Calculated properties

formula  space group  functional  net moment [μB/atom]
Ru$_4$Co$_2$PdNi  No. 38  PBEsol  0.4